{"compound": "Hg3STe2", "space_group": "C2, No. 5", "system": "C2 order with 48% unlike pairs", "method": "MS0", "hole mass (harmonic mean over directions) [m_e]": 0.647}
{"compound": "Pb4Sn3S6Se", "space_group": "Cm", "method": "r²SCAN+rVV10", "remark": "doubtful: it includes the strain energy of another functional's geometry", "energy of formation [eV per atom]": -0.62}
{"compound": "Cd3Be2SSe4", "space_group": "I-4m2, No. 119", "system": "-1.5% biaxial strain in the (001) plane", "method": "mBJ", "mean electron mass [electron masses]": 0.23}
{"compound": "C16H10CdN4S4", "space_group": "C2, No. 5", "method": "SCAN+rVV10", "computed smallest direct gap [eV]": 2.970}
{"compound": "BaVAsO6", "space_group": "P312", "method": "PET-MAD-S 1.6 (machine-learned potential)", "remark": "without LO-TO splitting", "top optical phonon [cm⁻¹]": 730}
{"compound": "GaScY2N4", "space_group": "Pmm2, No. 25", "method": "HSE", "computed band gap [eV]": 1.62}
{"compound": "C10H4Cl2N4S4", "space_group": "P21/c", "method": "B3PW91", "computed smallest direct gap [eV]": 2.663}
{"compound": "GaHfS2", "space_group": "R-3m, No. 166", "method": "GGA-PBEsol", "energy of formation [eV per atom]": -1.06}